Simulation summary

Task: estimate the DFT (PBEsol) result for a thin (10-10)-oriented layer of Zr (≈11 Å thick, Zr → Ti substitution at the outermost Zr sites).
Answer: average nearest-neighbour interatomic distance 3.002 Å, vertical height h between the lowest and highest atoms 8.563 Å and shortest interatomic distance between a substituted site and the remainder of the film 2.899 Å

Q: What does PBE+D3(BJ) give for an isolated sheet of Zn₂NCl (space group #160) (1-layer)?
A: The average nearest-neighbour interatomic distance is 2.052 Å, the vertical height h between the lowest and highest atoms is 3.488 Å and the unit cell dimension a is 3.443 Å.

Q: What does DFT (PBEsol) give for C49 ZrSi₂(001) surface (d_slab = 11.0 Å)?
A: The average nearest-neighbour interatomic distance is 2.527 Å, the film thickness t from the outermost nuclear positions is 9.387 Å and the smallest interatomic separation is 2.372 Å.

Q: What does DFT (PBEsol) give for fcc Cu(110) surface (d_slab = 8.9 Å)?
A: The average nearest-neighbour interatomic distance is 2.468 Å, the film thickness t from the outermost nuclear positions is 7.412 Å and the smallest interatomic separation is 2.452 Å.

Task: estimate the DFT (PBEsol) result for ordered AlP₀.₅As₀.₅(11-20) surface (space group #160) (d_slab = 7.9 Å).
Answer: average nearest-neighbour interatomic distance 2.363 Å, film thickness t from the outermost nuclear positions 6.574 Å and smallest interatomic separation 2.327 Å

Q: What does DFT (PBE) give for the (100) surface of ZrTiN2 (space group Pmmn) (6.2 Å film)?
A: The average nearest-neighbour interatomic distance is 2.043 Å, the film thickness t from the outermost nuclear positions is 4.764 Å and the smallest interatomic separation is 1.978 Å.

Q: What does DFT (PBE) give for the (010) surface of RuTiO4 (space group Cmmm) (6.7 Å film)?
A: The average nearest-neighbour interatomic distance is 1.889 Å, the film thickness t from the outermost nuclear positions is 6.062 Å and the smallest interatomic separation is 1.824 Å.

Q: What does DFT (PBE) give for NaCl-type YAs(001) surface (d_slab = 8.7 Å)?
A: The average nearest-neighbour interatomic distance is 2.862 Å, the film thickness t from the outermost nuclear positions is 5.940 Å and the smallest interatomic separation is 2.811 Å.

Task: estimate the PBE+D3(BJ) result for an isolated sheet of TiSeTe (space group #156) (3-layer slab).
Answer: average nearest-neighbour interatomic distance 2.609 Å, vertical height h between the lowest and highest atoms 15.81 Å and average interlayer spacing 6.250 Å

Q: What does DFT (PBEsol) give for ordered Hg₀.₂₅Cd₀.₅Zn₀.₂₅O(11-20) surface (space group #156) (d_slab = 8.7 Å)?
A: The average nearest-neighbour interatomic distance is 2.039 Å, the film thickness t from the outermost nuclear positions is 7.201 Å and the smallest interatomic separation is 1.846 Å.

Q: What does DFT (PBEsol) give for InSc₂N₃(010) surface (space group #71) (d_slab = 6.8 Å)?
A: The average nearest-neighbour interatomic distance is 2.219 Å, the film thickness t from the outermost nuclear positions is 4.569 Å and the smallest interatomic separation is 2.177 Å.

Task: estimate the DFT (PBE) result for ordered Ga₀.₂₅Al₀.₇₅P₀.₂₅As₀.₇₅(010) surface (space group #8) (d_slab = 4.0 Å).
Answer: average nearest-neighbour interatomic distance 2.371 Å, film thickness t from the outermost nuclear positions 2.589 Å and smallest interatomic separation 2.304 Å

Task: estimate the DFT (PBE) result for Sn₂CuAu(001) surface (space group #58) (d_slab = 4.4 Å).
Answer: average nearest-neighbour interatomic distance 2.684 Å, film thickness t from the outermost nuclear positions 2.455 Å and smallest interatomic separation 2.665 Å

Q: What does DFT (PBE) give for SnTiSr₂O₆(100) surface (space group #87) (d_slab = 8.5 Å)?
A: The average nearest-neighbour interatomic distance is 2.054 Å, the film thickness t from the outermost nuclear positions is 7.897 Å and the smallest interatomic separation is 1.760 Å.

Task: estimate the DFT (PBE) result for YLa(11-20) surface (space group #156) (d_slab = 3.7 Å).
Answer: average nearest-neighbour interatomic distance 3.473 Å, film thickness t from the outermost nuclear positions 1.926 Å and smallest interatomic separation 3.423 Å

Q: What does DFT (PBE) give for the (11-20) surface of Pb3SSe2 (space group P-3m1) (4.3 Å film)?
A: The average nearest-neighbour interatomic distance is 2.790 Å, the film thickness t from the outermost nuclear positions is 2.003 Å and the smallest interatomic separation is 2.730 Å.

Task: estimate the DFT (PBE) result for the (100) surface of NiZrP2 (space group P4/nmm) (5.4 Å film).
Answer: average nearest-neighbour interatomic distance 2.385 Å, film thickness t from the outermost nuclear positions 3.788 Å and smallest interatomic separation 2.164 Å

Q: What does DFT (PBE) give for CoRh(10-10) surface (space group #166) (d_slab = 4.6 Å)?
A: The average nearest-neighbour interatomic distance is 2.457 Å, the film thickness t from the outermost nuclear positions is 3.445 Å and the smallest interatomic separation is 2.401 Å.

Task: estimate the DFT (PBEsol) result for ordered MnS₀.₅Se₀.₅(11-20) surface (space group #156) (d_slab = 6.0 Å) (remark: not the ground state).
Answer: average nearest-neighbour interatomic distance 2.333 Å, film thickness t from the outermost nuclear positions 4.187 Å and smallest interatomic separation 2.256 Å

Task: estimate the DFT (PBEsol) result for hexagonal Ce₂O₃(0001) surface (d_slab = 5.9 Å).
Answer: average nearest-neighbour interatomic distance 2.356 Å, film thickness t from the outermost nuclear positions 4.224 Å and smallest interatomic separation 2.292 Å

Task: estimate the DFT (PBE) result for a thin (10-10)-oriented layer of Sn₂AuPd (≈15 Å thick, Sn → Sb substitution at the outermost Sn sites).
Answer: average nearest-neighbour interatomic distance 2.755 Å, vertical height h between the lowest and highest atoms 13.09 Å and shortest interatomic distance between a substituted site and the remainder of the film 2.745 Å

Task: estimate the DFT (PBEsol) result for fluorite-type CoSi₂(111) surface (space group #225) (d_slab = 9.2 Å).
Answer: average nearest-neighbour interatomic distance 2.294 Å, film thickness t from the outermost nuclear positions 7.624 Å and smallest interatomic separation 2.279 Å

Task: estimate the DFT-LDA result for Mn(001) surface (space group #213) (d_slab = 4.4 Å) (remark: doubtful).
Answer: average nearest-neighbour interatomic distance 2.172 Å, film thickness t from the outermost nuclear positions 3.604 Å and smallest interatomic separation 2.095 Å

Task: estimate the DFT (PBEsol) result for Ba₂N(11-20) surface (space group #166) (d_slab = 5.9 Å).
Answer: average nearest-neighbour interatomic distance 2.477 Å, film thickness t from the outermost nuclear positions 4.153 Å and smallest interatomic separation 2.407 Å

Task: estimate the DFT (PBEsol) result for CoFeMn(100) surface (space group #107) (d_slab = 5.6 Å).
Answer: average nearest-neighbour interatomic distance 2.370 Å, film thickness t from the outermost nuclear positions 4.456 Å and smallest interatomic separation 2.332 Å

Q: What does DFT (PBE) give for a (100)-oriented surface of low cristobalite (SiO₂) (d_slab = 10.2 Å)?
A: The average nearest-neighbour interatomic distance is 1.596 Å, the film thickness t from the outermost nuclear positions is 9.435 Å and the smallest interatomic separation is 1.539 Å.

Task: estimate the DFT-LDA result for GaAlAsBi(11-20) surface (space group #160) (d_slab = 10.5 Å).
Answer: average nearest-neighbour interatomic distance 2.503 Å, film thickness t from the outermost nuclear positions 9.420 Å and smallest interatomic separation 2.416 Å

Task: estimate the DFT (PBE) result for V₃B₂(100) surface (space group #127) (d_slab = 5.7 Å).
Answer: average nearest-neighbour interatomic distance 2.025 Å, film thickness t from the outermost nuclear positions 4.594 Å and smallest interatomic separation 1.730 Å

Task: estimate the r2SCAN meta-GGA result for gamma-Y₂Si₂O₇(010) surface (d_slab = 5.4 Å).
Answer: average nearest-neighbour interatomic distance 1.729 Å, film thickness t from the outermost nuclear positions 4.176 Å and smallest interatomic separation 1.615 Å

Q: What does DFT (PBE) give for the (001) surface of GaScO3 (space group C2/m) (11.7 Å film)?
A: The average nearest-neighbour interatomic distance is 1.892 Å, the film thickness t from the outermost nuclear positions is 10.59 Å and the smallest interatomic separation is 1.822 Å.

Q: What does DFT (PBE) give for Ga₂Zn₂K(100) surface (space group #129) (d_slab = 4.4 Å)?
A: The average nearest-neighbour interatomic distance is 2.716 Å, the film thickness t from the outermost nuclear positions is 3.315 Å and the smallest interatomic separation is 2.503 Å.

Q: What does DFT (PBEsol) give for CoFeLi₂O₄(010) surface (space group #12) (d_slab = 5.6 Å)?
A: The average nearest-neighbour interatomic distance is 1.901 Å, the film thickness t from the outermost nuclear positions is 4.247 Å and the smallest interatomic separation is 1.821 Å.